cubic Ca₂Ta₂O₇ (calcium tantalum oxide) (space group Fd3̄m), under 2.5 GPa / r2SCANh / theoretical band gap Eg: 3.57 eV
tetragonal V₅S₄ (vanadium sulfide) (space group I4/m) / vdW-DF3-opt1 / ΔHf: -1.10 eV/atom